Calculated properties

V16GaMg30CuO72 [P3] was studied in r2SCAN, where its ΔH_f equals -2.7 eV per atom.

Ca5Zn12GaSb12 [P-31m] was studied in HSEsol, where its ΔH_f equals -0.5 eV per atom.

Cd5B2O6F4 [P21/c] was studied in HSE06, where its ΔH_f equals -2.0 eV per atom.

Al4Ga2Be2O11 [C2/c] was studied in PBEsol, where its ΔH_f equals -2.7 eV per atom.

Within r2SCAN+D3, NbAsO4 [P21/c] is found to have a ΔH_f of -2.2 eV per atom.

Within r2SCAN, Ba2C3 [C2/m] is found to have a ΔH_f of -0.1 eV per atom.

Within r2SCAN, Pd3PtSb4 [P63/mmc] is found to have a ΔH_f of -0.4 eV per atom.

Cu15Zr16N16S16 [R3m] was studied in r2SCAN, where its ΔH_f equals -1.3 eV per atom.

Ag2Cu2TeO6 [C2/m] was studied in r2SCAN, where its ΔH_f equals -0.7 eV per atom.

Ruddlesden–Popper Sr3Ti2O7 [I4/mmm] was studied in r2SCAN, where its ΔH_f equals -3.4 eV per atom.

β-Lu2Si2O7 was studied in r2SCAN+rVV10, where its ΔH_f equals -3.5 eV per atom.

Within r2SCAN+rVV10, WGa2N4 [R-3] is found to have a ΔH_f of -0.5 eV per atom.